compound, space group, method, result
AgCu2PSe4, No. 31, DFT (r2SCAN), density 5.54 g/cm^3; energy above the convex hull of competing phases -2 meV per atom; E_coh 3.21 eV/atom
perovskite BaZrS3, Pnma, r2SCAN+rVV10, larger of the average electron and hole effective masses 1.68 m_e
Ba2NdSbO6, R-3, DFT (r2SCAN), ΔE_f -2.86 eV/atom
monoclinic diboron trisulfide, -, hybrid DFT (HSE06), calculated direct band gap 3.35 eV
Cu3PSe4, Pmn21, hybrid DFT (HSE06), ΔE_f -0.28 eV/atom
IrSbTe, No. 198, optB86b-vdW, calculated direct band gap 1.03 eV
K4AuIn12Bi10, No. 217, r2SCAN+rVV10, ΔE_f -0.17 eV/atom
CaNi2Ge2, I4/mmm, "r2SCAN, from the optical spectrum", plasma frequency ω_p of the free electrons 5.34 eV